N_O in the TiN(001)/m-ZrO2(010)/TiN(001) stack with 5.5 excess O per nm², 0.7 Å from the outermost atomic plane of the electrode at interface 1, coordinated by 1 Ti and 2 Zr, 9.2×10¹³ cm⁻²
functional: r2SCAN
remark: one site in one model; the defect moves or rebonds away from this site; includes another atom's leaving its site; includes a wider rearrangement of the stack; not checked against measurements
formation energy with the electron reservoir at the electrode Fermi level and N2 and O2 molecules as the atomic reservoirs: 3.35 eV